First-principles data

aluminum nitride (AlN), sodium substituting for aluminum (Na$_{\mathrm{Al}}$), charge -1, spin 1/2, about Cs symmetry by PBEsol on HSE06 geometries → total aluminum spin population 0.02 electrons, total nitrogen spin population 0.96 electrons, total sodium spin population 0.03 electrons
α-alumina [#167], fluorine–calcium complex (F$_{\mathrm{O}}$–Ca$_{\mathrm{Al}}$), charge +2, spin 1, about C1 symmetry by DD-PBE0 on HSE06 geometries → total aluminum spin population -0.03 electrons, total calcium spin population 0.03 electrons, total fluorine spin population 0.00 electrons, total oxygen spin population 2.01 electrons